Task: estimate the r2SCAN+rVV10 result for trigonal ordered SnS0.5Se0.75Te0.75 (No. 156) (keeping the Pt4S2Se3Te3 lattice).
Answer: density of states within about 0.4 eV of the Fermi energy 0.269 states/eV per atom

Task: estimate the DFT (PBEsol) result for monoclinic ordered Sn0.5Si0.5Ge4C (No. 8) ((010)-plane biaxial strain: -1.6%).
Answer: density of states within about 0.4 eV of the Fermi energy 0.103 states/eV per atom, total energy per atom referenced to zero strain 6.186 meV per atom and average in-plane stress (σ_xx + σ_yy)/2 (tensile > 0) -3.156 GPa

Q: What does r2SCAN meta-GGA give for hexagonal Mn5Si3 (No. 193) ([11-20] axis strained by +2%, remaining dimensions unchanged)?
A: The density of states within about 0.4 eV of the Fermi energy is 0.967 states/eV per atom.

Q: What does r2SCAN meta-GGA give for hexagonal Pb3La5 (No. 193) ((0001)-plane biaxial strain: +2.4%)?
A: The density of states within about 0.4 eV of the Fermi energy is 0.973 states/eV per atom, the total energy per atom referenced to zero strain is 13.11 meV per atom and the average in-plane stress (σ_xx + σ_yy)/2 (tensile > 0) is 2.370 GPa.

Q: What does DFT-LDA give for tetragonal cadmium telluride (CdTe) (No. 139) (remark: doubtful)?
A: The density of states within about 0.4 eV of the Fermi energy is 0.356 states/eV per atom.

Q: What does r2SCAN meta-GGA give for trigonal Ga6N3P2As (No. 156) ((0001)-plane biaxial strain: -1.2%)?
A: The density of states within about 0.4 eV of the Fermi energy is 0.059 states/eV per atom, the total energy per atom referenced to zero strain is 3.672 meV per atom and the average in-plane stress (σ_xx + σ_yy)/2 (tensile > 0) is -2.976 GPa.

Task: estimate the DFT-LDA result for PdPtGeSi (Pm) (-1.2% uniaxial strain along [001]).
Answer: density of states within about 0.4 eV of the Fermi energy 0.268 states/eV per atom

Q: What does rVV10 give for orthorhombic CuInS (No. 28)?
A: The density of states within about 0.4 eV of the Fermi energy is 0.200 states/eV per atom.